r2SCAN meta-GGA predicts that TcOsLi4O6 [C2] has a Curie Weiss temperature of -57 K. r2SCAN meta-GGA gives GaIrCa [Pnma] a field gradient Vzz (Ir) of 11.4 ×10²¹ V/m² and a field gradient's asymmetry (Ir) of 0.62. r²SCAN+rVV10 gives Al2Sr2Ba [Cmc2_1] a states at Fermi level of 0.82 per eV per atom and an unenhanced Sommerfeld coefficient of 9.60 mJ/(mol K²). r²SCAN with HSE06 band edges gives substitutional Al on the Zn site in Zn2BaO3 [Immm] (remark: further charges may be stable) a transition level above valence band (+1/0) of 3.14 eV. r²SCAN+rVV10 with HSE06 band edges predicts that BiOCl monolayer on a Sc(0001) electrode (remark: the sheet didn't stay whole; this method failed a lab check: a barrier's change between two contacts, against spectra) has an electron barrier of 0.069 eV. r2SCAN meta-GGA predicts that UMgB2O7 [Pbcm] (for T = 600 K) has a lattice thermal conductivity of 2.0 W/(m K), an isotopically pure lattice thermal conductivity of 2.0 W/(m K), a lattice thermal conductivity in 100 nm grains of 1.7 W/(m K), a lattice thermal diffusivity of 0.72 mm²/s and a heat capacity weighted anharmonic linewidth percent of frequency of 4.0. r²SCAN with HSE06 band edges predicts that the N self-interstitial in Ga3InN4 [Cm] (in equilibrium with the host's decomposition products) has a formation energy with Fermi level at valence band top (charge +3) of 1.40 eV. r²SCAN+rVV10 gives chalcopyrite LiInTe2 [I-42d] a rms displacement along one axis at 0 K (Li) of 0.096 Å, a rms displacement along one axis at 0 K (In) of 0.045 Å and a rms displacement along one axis at 0 K (Te) of 0.045 Å. r2SCAN meta-GGA gives a SiGe3 channel with an Al0.7Ca0.3O1.35 dielectric (remark: a learned potential made the glass; this method failed its lab check) an insulator density of 2.845 g/cm³ and an insulator's optical permittivity of 2.716. r²SCAN+rVV10 predicts that Se2S [C2] has a rms displacement at 298 K (Se, a) of 0.156 Å, a rms displacement at 298 K (Se, b) of 0.168 Å, a rms displacement at 298 K (Se, c) of 0.113 Å, a rms displacement at 298 K (S, a) of 0.178 Å, a rms displacement at 298 K (S, b) of 0.154 Å and a rms displacement at 298 K (S, c) of 0.115 Å. r2SCAN meta-GGA predicts that SrGe3S4 [Pm] has a rms displacement along one axis at 298 K (Sr) of 0.102 Å, a rms displacement along one axis at 298 K (Ge) of 0.117 Å and a rms displacement along one axis at 298 K (S) of 0.111 Å. r2SCAN meta-GGA predicts that Au2Rb5I [I4/mcm] has a field gradient Vzz (Au) of -13.5 ×10²¹ V/m², a field gradient's asymmetry (Au) of 0.21, a quadrupole coupling size (Au) of 179 MHz and a highest NQR line (Au) of 90.2 MHz. r²SCAN+rVV10 with HSE06 band edges gives a F vacancy in Nb2OF8 [P2/c] (Wyckoff position 4g (0.46, 0.1, 0.08)) a transition level below conduction band (+1/0) of 1.44 eV. HSE06 + spin-orbit coupling gives TaMnFeGe [F-43m] a undoped Seebeck coefficient with scattering by density of states (600 K) of -520 μV/K and a undoped Seebeck coefficient with scattering by density of states (900 K) of -476 μV/K. r²SCAN+rVV10 with HSE06 band edges gives substitutional Cl on the O site in C19H20O [Cmc2_1] a transition level below conduction band (0/-1) of 0.23 eV. r²SCAN + spin-orbit coupling gives PtP2O7 [P21/c] a undoped Seebeck coefficient (900 K) of -994 μV/K.